DFT results

Q: What does transition-state theory on optB88-vdW//r²SCAN+rVV10 give for the reaction O-H* + B2H6 → O-BH2* + BH3* + H2 (with further changes of bonds) on methylated amorphous SiO2 with 2.8 × 10¹⁴ Si-CH3/cm² and 1.4 × 10¹⁴ OH/cm² (SiOCH model) (1.45 nm² supercell, gas pressure 10 Pa) (remark: r2SCAN+rVV10 missed its lab check on sticking probabilities; one patch of a glass that a learned potential made; other bonds change too; the slab may have a lower form)?
A: The base-10 logarithm of the per-site net rate in s⁻¹ at 150 °C, assuming no competing reactions is -6.8, the base-10 logarithm of the per-site net rate in s⁻¹ at 250 °C, assuming no competing reactions is -5.2, the base-10 logarithm of the per-site net rate in s⁻¹ at 350 °C, assuming no competing reactions is -4.2 and the base-10 logarithm of the per-site net rate in s⁻¹ at 450 °C, assuming no competing reactions is -3.4.

Task: estimate the transition-state theory on rev-vdW-DF2//r²SCAN+rVV10 result for the reaction N-H* + MoCl5 → N-MoCl4* + HCl at a full inhibitor layer of benzenethiol (bound by PhSH + NH2* → C6H5S* + NH3; 3.4 per nm²), less one molecule per cell, on amorphous Si3N4 with 4.3 NH2 and 4.3 NH per nm² (1.16 nm² cell, gas at 10 Pa) (remark: not checked against measurements; from a constrained structure, not a true saddle; its edge-sharing tetrahedra may be unusually reactive; one patch of a glass that a learned potential made; the slab has a lower form; with estimated vibrations).
Answer: base-10 logarithm of the per-site net rate in s⁻¹ at 250 °C, assuming no competing reactions 3.6, base-10 logarithm of the per-site net rate in s⁻¹ at 400 °C, assuming no competing reactions 2.5 and base-10 logarithm of the per-site net rate in s⁻¹ at 550 °C, assuming no competing reactions 1.7

Task: estimate the transition-state theory on rev-vdW-DF2//r²SCAN+rVV10 result for the reaction O-H* + HfI4 → O-HfI3* + HI at a full inhibitor layer of butanethiol (bound by BuSH + OH* → C4H9S* + H2O; 3.3 per nm²) on amorphous HfO2 surface with an OH density of 6.7 nm⁻² (1.19 nm² supercell, gas pressure 10 Pa) (remark: not checked against measurements; one patch of a glass that a learned potential made; with estimated vibrations).
Answer: base-10 logarithm of the per-site net rate in s⁻¹ at 150 °C, assuming no competing reactions -6.6, base-10 logarithm of the per-site net rate in s⁻¹ at 250 °C, assuming no competing reactions -5.7 and base-10 logarithm of the per-site net rate in s⁻¹ at 350 °C, assuming no competing reactions -5.1

Task: estimate the transition-state theory on optB88-vdW//r²SCAN+rVV10 result for the reaction Ru(EtCp)2 → C14H17Ru* + H* (by C-H scission; Ru(EtCp)2 = bis(ethylcyclopentadienyl)ruthenium) at a full inhibitor layer of 2,2,6,6-tetramethyl-3,5-heptanedione (enol) (bound by Hthd → C11H19O2* + ½ H2; 1.9 per nm²), less one molecule per cell, on bare Ru(0001) slab (1.57 nm² supercell, gas pressure 10 Pa) (remark: not checked against measurements; assumes that the H is carried off; the inhibitors move aside, over an unknown barrier; with estimated vibrations).
Answer: base-10 logarithm of the per-site net rate in s⁻¹ at 150 °C, assuming no competing reactions 2.4, base-10 logarithm of the per-site net rate in s⁻¹ at 250 °C, assuming no competing reactions 3.9 and base-10 logarithm of the per-site net rate in s⁻¹ at 350 °C, assuming no competing reactions 3.5

Task: estimate the transition-state theory on HSE06-D3(BJ)//r²SCAN+rVV10 result for the reaction [C6H4N3]* + MoO2Cl2 → Cl* + [C6H4N3]MoO2Cl at a full inhibitor layer of benzotriazole (bound by benzotriazole + OH* → C6H4N3* + H2O; 3.6 per nm²) on amorphous Al2O3 surface with an OH density of 7.2 nm⁻² (1.11 nm² supercell, gas pressure 10 Pa) (remark: not checked against measurements; from a constrained structure, not a true saddle; one patch of a glass that a learned potential made; the slab has a lower form; the top may be a constrained point on the way into the layer; with estimated vibrations).
Answer: base-10 logarithm of the per-site net rate in s⁻¹ at 250 °C, assuming no competing reactions -16.4, base-10 logarithm of the per-site net rate in s⁻¹ at 400 °C, assuming no competing reactions -13.1 and base-10 logarithm of the per-site net rate in s⁻¹ at 550 °C, assuming no competing reactions -10.9

Task: estimate the transition-state theory on rev-vdW-DF2//r²SCAN+rVV10 result for the reaction Ru(EtCp)2 → C14H17Ru* + H* (by C-H scission, on the surface's metal atoms; Ru(EtCp)2 = bis(ethylcyclopentadienyl)ruthenium) at a full inhibitor layer of butanethiol (bound by BuSH → C4H9S* + ½ H2; 5.6 per nm²), less one molecule per cell, on bare TiN(100) (1.78 nm² cell, gas at 10 Pa) (remark: not checked against measurements; from a constrained structure, not a true saddle; the final products' energy is unknown; the inhibitors move aside, over an unknown barrier; the reference layer relaxed to a lower form; with estimated vibrations).
Answer: base-10 logarithm of the per-site net rate in s⁻¹ at 150 °C, assuming no competing reactions -29.8, base-10 logarithm of the per-site net rate in s⁻¹ at 250 °C, assuming no competing reactions -24.3 and base-10 logarithm of the per-site net rate in s⁻¹ at 350 °C, assuming no competing reactions -20.5

Q: What does transition-state theory on rev-vdW-DF2//r²SCAN+rVV10 give for the reaction Hf(NMe2)4 → C8H23HfN4* + H* (by C-H scission; Hf(NMe2)4 = tetrakis(dimethylamido)hafnium) at a full inhibitor layer of iodoethane (bound by EtI → C2H4* + I* + ½ H2; 2.7 per nm²), less one molecule per cell, on bare W(110) slab (1.48 nm² supercell, gas pressure 10 Pa) (remark: not checked against measurements; assumes that the H is carried off; the inhibitors move aside, over an unknown barrier; the reference layer relaxed to a lower form; with estimated vibrations)?
A: The base-10 logarithm of the per-site net rate in s⁻¹ at 150 °C, assuming no competing reactions is -5.5, the base-10 logarithm of the per-site net rate in s⁻¹ at 250 °C, assuming no competing reactions is -5.7 and the base-10 logarithm of the per-site net rate in s⁻¹ at 350 °C, assuming no competing reactions is -5.9.

Q: What does transition-state theory on ωB97M-V//r²SCAN+rVV10 give for the reaction O-H* + Ru(tmm)(CO)3 → O-Ru(CO)3(tmm·H)* (Ru(tmm)(CO)3 = tricarbonyl(trimethylenemethane)ruthenium) at a full inhibitor layer of (dimethylamino)trimethylsilane (bound by SiMe3(NMe2) + H* → SiC3H9* + C2H7N; 2.5 per nm²) on amorphous Si2N2O with 1.7 NH2, 3.4 OH and 3.4 NH per nm² (1.18 nm² cell, gas at 10 Pa) (remark: not checked against measurements; from a constrained structure, not a true saddle; its edge-sharing tetrahedra may be unusually reactive; one patch of a glass that a learned potential made; the final products' energy is unknown; the slab has a lower form; with estimated vibrations)?
A: The base-10 logarithm of the per-site net rate in s⁻¹ at 150 °C, assuming no competing reactions is -40.1, the base-10 logarithm of the per-site net rate in s⁻¹ at 250 °C, assuming no competing reactions is -32.6 and the base-10 logarithm of the per-site net rate in s⁻¹ at 350 °C, assuming no competing reactions is -27.5.

Task: estimate the transition-state theory on HSE06-D3(BJ)//r²SCAN+rVV10 result for the reaction Si(nPr)(OMe)3 → Si(nPr)(OMe)2* + OMe* (Si(nPr)(OMe)3 = trimethoxy(propyl)silane) on amorphous MoO3 surface bearing 4.1 OH groups per square nanometer, a model of the native oxide on Mo metal (1.46 nm² supercell, gas pressure 10 Pa) (remark: r2SCAN+rVV10 missed its lab check on sticking probabilities; from a constrained structure, not a true saddle; one patch of a glass that a learned potential made; the product can fall back, so it assumes a further step that takes 1 s; with estimated vibrations).
Answer: base-10 logarithm of the per-site net rate in s⁻¹ at 150 °C, assuming no competing reactions -3.2, base-10 logarithm of the per-site net rate in s⁻¹ at 250 °C, assuming no competing reactions -3.8, base-10 logarithm of the per-site net rate in s⁻¹ at 350 °C, assuming no competing reactions -5.7 and base-10 logarithm of the per-site net rate in s⁻¹ at 450 °C, assuming no competing reactions -7.1

Task: estimate the transition-state theory on r²SCAN+rVV10 result for the reaction O-H* + HfCp(OMe)3 → O-Hf(OMe)3* + CpH (HfCp(OMe)3 = (cyclopentadienyl)trimethoxohafnium) on amorphous Ta2O5 with 4.7 OH per nm² (1.27 nm² cell, gas at 10 Pa) (remark: this method missed its lab check on sticking probabilities; includes a rearrangement of the surface; one patch of a glass that a learned potential made; the slab has a lower form; with estimated vibrations).
Answer: base-10 logarithm of the per-site net rate in s⁻¹ at 150 °C, assuming no competing reactions 1.4, base-10 logarithm of the per-site net rate in s⁻¹ at 250 °C, assuming no competing reactions 3.6, base-10 logarithm of the per-site net rate in s⁻¹ at 350 °C, assuming no competing reactions 3.0 and base-10 logarithm of the per-site net rate in s⁻¹ at 450 °C, assuming no competing reactions 1.7

Task: estimate the transition-state theory on optB88-vdW//r²SCAN+rVV10 result for the reaction OH* + BuPO3H2 → O2P(OH)Bu* + H2O (BuPO3H2 = butylphosphonic acid) on model native oxide of W: a-WO3, 4.1 OH nm⁻² (1.46 nm² supercell, gas pressure 10 Pa) (remark: r2SCAN+rVV10 missed its lab check on sticking probabilities; an upper limit; from a constrained structure, not a true saddle; one patch of a glass that a learned potential made; with estimated vibrations).
Answer: base-10 logarithm of the per-site net rate in s⁻¹ at 150 °C, assuming no competing reactions -0.8, base-10 logarithm of the per-site net rate in s⁻¹ at 250 °C, assuming no competing reactions 1.6, base-10 logarithm of the per-site net rate in s⁻¹ at 350 °C, assuming no competing reactions 1.7 and base-10 logarithm of the per-site net rate in s⁻¹ at 450 °C, assuming no competing reactions 1.0

Q: What does transition-state theory on rev-vdW-DF2//r²SCAN+rVV10 give for the reaction O-H* + Zr(NMe2)4 → O-Zr(NMe2)3* + HNMe2 (Zr(NMe2)4 = tetrakis(dimethylamido)zirconium) at a full inhibitor layer of bis(dimethylamino)dimethylsilane (bound by SiMe2(NMe2)2 + H* → SiC4H12N* + C2H7N; 2.3 per nm²) on hydroxylated m-ZrO2(-111) with 4.5 × 10¹⁴ bridging OH/cm² (1.33 nm² supercell, gas pressure 10 Pa) (remark: not checked against measurements; from a constrained structure, not a true saddle; the final products' energy is unknown; the reference layer relaxed to a lower form; with estimated vibrations)?
A: The base-10 logarithm of the per-site net rate in s⁻¹ at 150 °C, assuming no competing reactions is -66.2, the base-10 logarithm of the per-site net rate in s⁻¹ at 250 °C, assuming no competing reactions is -55.1 and the base-10 logarithm of the per-site net rate in s⁻¹ at 350 °C, assuming no competing reactions is -47.6.

Task: estimate the transition-state theory on r²SCAN+rVV10 result for the reaction [C6H5S]* + Ru(EtCp)2 → EtCp* + [C6H5S]Ru(EtCp) (Ru(EtCp)2 = bis(ethylcyclopentadienyl)ruthenium) at a full inhibitor layer of benzenethiol (bound by PhSH → C6H5S* + ½ H2; 5.4 per nm²), less one molecule per cell, on bare Cu(111) (1.48 nm² cell, gas at 10 Pa) (remark: not checked against measurements; a higher saddle may lie on the way; an inhibitor lifts off the surface, over an unknown barrier; from a constrained structure, not a true saddle; the separated products may be too high; with estimated vibrations).
Answer: base-10 logarithm of the per-site net rate in s⁻¹ at 150 °C, assuming no competing reactions -31.4, base-10 logarithm of the per-site net rate in s⁻¹ at 250 °C, assuming no competing reactions -25.5 and base-10 logarithm of the per-site net rate in s⁻¹ at 350 °C, assuming no competing reactions -21.5

Task: estimate the transition-state theory on optB88-vdW//r²SCAN+rVV10 result for the reaction Mo(NtBu)2(NMe2)2 → C12H29MoN4* + H* (by C-H scission; Mo(NtBu)2(NMe2)2 = bis(tert-butylimido)bis(dimethylamido)molybdenum) on bare Mo(110) slab (1.54 nm² supercell, gas pressure 10 Pa) (remark: r2SCAN+rVV10 missed its lab check on sticking probabilities; a lower path may exist; with estimated vibrations).
Answer: base-10 logarithm of the per-site net rate in s⁻¹ at 150 °C, assuming no competing reactions 4.0, base-10 logarithm of the per-site net rate in s⁻¹ at 250 °C, assuming no competing reactions 4.1, base-10 logarithm of the per-site net rate in s⁻¹ at 350 °C, assuming no competing reactions 4.1 and base-10 logarithm of the per-site net rate in s⁻¹ at 450 °C, assuming no competing reactions 4.0

Q: What does transition-state theory on r²SCAN+rVV10 give for the reaction Ru(EtCp)2 → C14H17Ru* + H* (by C-H scission; Ru(EtCp)2 = bis(ethylcyclopentadienyl)ruthenium) at a full inhibitor layer of bis(dimethylamino)dimethylsilane (bound by SiMe2(NMe2)2 → SiC6H17N2* + ½ H2; 0.7 per nm²) on bare Co(0001) slab (1.47 nm² supercell, gas pressure 10 Pa) (remark: not checked against measurements; no path to this product was searched; the inhibitors move aside, over an unknown barrier; with estimated vibrations)?
A: The base-10 logarithm of the per-site net rate in s⁻¹ at 150 °C, assuming no competing reactions is 4.2, the base-10 logarithm of the per-site net rate in s⁻¹ at 250 °C, assuming no competing reactions is 4.1 and the base-10 logarithm of the per-site net rate in s⁻¹ at 350 °C, assuming no competing reactions is 4.1.